Computed values

Task: estimate the r²SCAN result for an O atom (bonded to 2 In and 1 Ga; 2.86 Å from the defect) at interstitial H (charge +1; as a hydroxyl; nearest metals Zn at 2.5 Å, Ga at 2.5 Å, In at 2.6 Å, In at 3.4 Å and In at 3.4 Å) in amorphous InGaZnO4 (remark: not checked against measurements; a learned potential made the glass; without the cell's charged background, about 0.2 eV higher per unit of positive charge; with the core hole its sign may differ).
Answer: ΔEB(O 1s, initial state) with respect to the pristine-film O average -0.23 eV and initial-state O 1s core-level shift (CLS) from the same atom's binding energy in the pristine structure 0.08 eV